Computed values

According to DFT (r2SCAN), Vac_C-mediated As_C diffusion in diamond (C) (path: the lowest for long-range travel, charge -1) (remark: depends on the cell's size; a rival form or path lies close; it may have changed its form; this method missed its lab check) has a migration energy at -2% biaxial strain in the (001) plane for the most favorable orientation of 8.206 eV.
At the DFT (r2SCAN) level, H diffusing interstitially in zinc blende AlAs [No. 216] (path: the lowest for long-range travel, charge +1) (remark: it may have changed its form; not checked against measurements) shows a migration energy at -2% biaxial strain in the (001) plane for the most favorable orientation of 0.390 eV.
According to DFT (r2SCAN), Cu diffusing interstitially in ZB InP (path: the lowest for long-range travel, charge +1) (remark: it may have changed its form; this method missed its lab check) has a migration energy at -2% biaxial strain in the (001) plane for the most favorable orientation of 0.712 eV.